Computed values

With r2SCAN, we obtain for hexagonal YRu$_3$Si$_2$ (P6/mmm) a highest zone-centre vibrational wavenumber excluding the longitudinal-optical (LO) shift of 441 cm⁻¹, a lowest optical phonon frequency of 93 cm⁻¹ and a frequency of Y vibrating in phase with its periodic images of 110 cm⁻¹. With r2SCAN, we obtain for Cu2ZnGa (Pnma) (wavelength: 633, thickness: 10) a color coordinate b* of -5, a CIELAB chroma of 7, a total solar absorptance of a smooth, flat surface of 27 %, a T$_{vis}$ (daylight, 10 nm thick film) of 17 %, a width of the hyperbolic energy window of 0.00 eV and a ΔR between polarizations at 633 nm of 7 points.